crystal  space group  system  functional  remark  defect formation enthalpy ΔHf [eV]
tetragonal hafnium zirconate (HfZrO4)  P-4m2  neutral O monovacancy (VO) (next to 2 Hf), supercell size: 24 atoms, reference: pure elements  PBE  doubtful: it includes the strain energy of another functional's geometry  5.9
monoclinic Sn3SiGe4  Cm  neutral Sn-on-Si antisite defect (SnSi), -0.5% biaxial strain in the (11-20) plane of the ordered structure, 32-atom supercell, referenced to the pure elements  PBE  -  -0.3
TaMoS4  P-6m2  neutral Cu interstitial, 24-atom cell, from the pure elements  rev-vdW-DF2  -  0.2
Mg2SSe  C2/m  neutral Se vacancy, under -2.4% of biaxial strain in the (11-20) plane ({110} on the underlying cubic axes), 72-atom cell, from the pure elements  r2SCAN  doubtful: it includes the strain energy of another functional's geometry  4.1
orthorhombic SiGe  Pmma  neutral Ge monovacancy (VGe), 32-atom supercell, Ge-rich conditions  PET-OMat-S (machine-learned potential)  -  3.0
hexagonal Nb4TaN5  P-6m2  neutral N monovacancy (VN) (site 2 of 3), supercell size: 40 atoms, reference: pure elements  PET-OMAD-S (machine-learned potential)  -  3.7
CuAl7  P2/m  neutral Cu vacancy, 32-atom cell, Al-rich  PBEsol  -  0.7
ZrAs  Fm-3m  neutral As vacancy, 32-atom cell, Zr-rich  LDA  -  0.5